Relaxed structures from a DFT study of the gas-phase abstraction Sb(N(CH3)2)3 + OH → Sb(CH3NCH2)(N(CH3)2)2 + H2O

They can include metastable forms and fragments. Learned potentials proposed many of the starting structures.

The reactants' complex (6 C, 19 H, 3 N, 1 O and 1 Sb atoms, doublet), relaxed in ωB97X-D3(BJ):
30
pbc="F F F"
Sb -0.295 0.826 1.206
C 0.237 -2.027 0.382
H 1.026 -2.695 -0.012
H -0.439 -1.775 -0.447
H -0.336 -2.598 1.141
N 0.833 -0.819 0.916
C 1.757 -1.082 2.005
H 1.281 -1.596 2.863
H 2.187 -0.136 2.38
H 2.598 -1.71 1.655
C 1.027 0.294 -2.201
H -0.035 0.039 -2.326
H 1.601 -0.633 -2.023
H 1.41 0.743 -3.139
N 1.185 1.218 -1.111
C 2.56 1.499 -0.804
H 3.111 0.568 -0.575
H 3.063 1.974 -1.67
H 2.629 2.176 0.061
C -2.074 1.569 -1.032
H -2.443 1.209 -2.011
H -2.881 2.191 -0.59
H -1.204 2.216 -1.222
N -1.695 0.449 -0.191
C -2.811 -0.426 0.119
H -2.505 -1.221 0.81
H -3.656 0.112 0.595
H -3.193 -0.894 -0.808
O -1.298 -0.054 2.696
H -1.639 0.585 3.331
